| formula | symmetry | method | remark | result |
|---|---|---|---|---|
| Li₃MoO₄ | Pmmn, no. 59 | HSE06 hybrid DFT | - | calculated least direct gap 1.42 eV |
| Na₂SiH₆ | Fm-3m, no. 225 | HSE06 hybrid DFT | - | calculated least direct gap 3.02 eV; calculated band gap with spin-orbit coupling 2.53 eV |
| CsZnIn2Br5 | I4/mcm | r2SCAN+rVV10 | - | calculated least direct gap 2.70 eV |
| LiBi3O4At2 | Amm2 | HSE06 hybrid DFT | - | calculated least direct gap 2.37 eV; calculated band gap with spin-orbit coupling 0.94 eV; calculated least direct gap with spin-orbit coupling 0.99 eV |
| KSeBr₃ | P2₁/m, no. 11 | r2SCAN+rVV10 | - | calculated least direct gap 2.13 eV |
| Ac₂Pa₂O₇ | Fd-3m, no. 227 | HSE06 hybrid DFT | - | calculated least direct gap 1.05 eV; calculated band gap with spin-orbit coupling 0.83 eV; calculated least direct gap with spin-orbit coupling 0.83 eV |
| BeCoI₄ | I-4, no. 82 | HSE06 hybrid DFT | - | calculated least direct gap 3.12 eV; calculated band gap with spin-orbit coupling 2.82 eV |
| Rb₂ZrS₄ | Pbca, no. 61 | HSE06 hybrid DFT | - | calculated least direct gap 2.85 eV; calculated band gap with spin-orbit coupling 2.85 eV |
| PmInSnBr₆ | P-31c, no. 163 | HSE06 hybrid DFT | 4f levels left out | calculated least direct gap 3.42 eV; calculated band gap with spin-orbit coupling 3.23 eV; calculated least direct gap with spin-orbit coupling 3.28 eV |
| Cs₂MgMnH₆ | P-3m1, no. 164 | HSE06 hybrid DFT | - | calculated least direct gap 2.59 eV |
| Ce₂NBr₃ | I4₁/a, no. 88 | HSE06 hybrid DFT | - | calculated least direct gap 3.81 eV |
| TmH₂Br | R-3m, no. 166 | r2SCAN+rVV10 | 4f levels left out | calculated least direct gap 2.37 eV |
| LaSe₂F | C2/m, no. 12 | r2SCAN meta-GGA | - | calculated least direct gap 0.77 eV |
| Sr5Ca3Te8 | R-3m | HSE06 hybrid DFT | - | calculated least direct gap 2.36 eV; calculated band gap with spin-orbit coupling 2.06 eV; calculated least direct gap with spin-orbit coupling 2.06 eV |
| CsK₄I₅ | Immm, no. 71 | r2SCAN+rVV10 | - | calculated least direct gap 4.45 eV; calculated band gap with spin-orbit coupling 4.15 eV |
| RbTcHCl₆ | P1, no. 1 | HSE06 hybrid DFT | - | calculated least direct gap 2.93 eV |